crystal	case	method	remark	Hf···O separation of the attacked centre and the leaving atom [Å]	distance of the molecule's oxygen atom from the attacked hafnium atom [Å]	distance between the O of the molecule and the transferred H [Å]	O(leaving)–H(transferred) distance [Å]
amorphous phase of HfO₂	reaction Hf-O + H2O → Hf-OH + H-O of one molecule with one Hf-O bond, at one 1.92 Å bond picked for a low transition state and for a low product, with the attacked Hf bonded to 7 O, and the leaving O to 2 Hf at an angle of 113° to the bond, in the product	r2SCAN+rVV10	a learned potential made the glass; other bonds change too; the attacked bond doesn't fully break	2.07	2.19	1.96	0.97
amorphous phase of Hf₂Si₂O₅N₂	reaction Hf-O + H2O → Hf-OH + H-O of one molecule with one Hf-O bond, at one 2.36 Å bond picked as typical, with the attacked Hf bonded to 6 O and 1 N, and the leaving O to 3 Hf at angles of 91° and 124° to the bond, in the product	r2SCAN+rVV10	a learned potential made the glass; other bonds change too	3.14	2.14	1.65	1.00
amorphous phase of HfSiO₄	reaction Hf-O + H2O → Hf-OH + H-O of one molecule with one Hf-O bond, at one 1.98 Å bond picked as typical, with the attacked Hf bonded to 6 O, and the leaving O to 1 Si and 1 Hf at an angle of 134° to the bond, with the molecule beside it, before it reacts	r2SCAN+rVV10	a learned potential made the glass; other bonds change too	1.99	4.37	0.97	3.88